Simulation summary

ωB97M-V with measured sublimation enthalpies run on reaction Cu(hfac)(vtms)(g) + 1/2 H2(g) → Cu(s) + Hhfac(g) + vtms(g), Hhfac: hexafluoroacetylacetone (enol), hfac: hexafluoroacetylacetonate, vtms: vinyltrimethylsilane, SiC5H12 (remark: this method missed its lab check) finished: ΔH_r at 298 K = -0.02 eV